Q: What does r2SCAN+rVV10 give for C14H14Cu2I2N4 in P-1?
A: The effective electron mass at 6° to the [101] direction is 0.88 m₀, the effective electron mass at 11° to the [10−1] direction is 4.2 m₀ and the electron effective mass at 6° from the normal to the ac plane is 8.3 m₀.

Q: What does r2SCAN+rVV10 give for PtSn3S8 in R-3m?
A: The conduction-band effective mass parallel to the ab plane is 0.45 m₀ and the electron effective mass along c is 0.58 m₀.

Task: estimate the r2SCAN result for Ti2Y2O7 in P21.
Answer: me* along a 2.0 m₀ and conduction-band effective mass along b 3.6 m₀

Task: estimate the r2SCAN+rVV10 result for RhTe2Br in C2/m.
Answer: conduction-band effective mass along b 0.45 m₀, effective mass mn* for electrons 6° away from the a axis 0.76 m₀ and electron effective mass me* at 6° from the (001) normal 1.1 m₀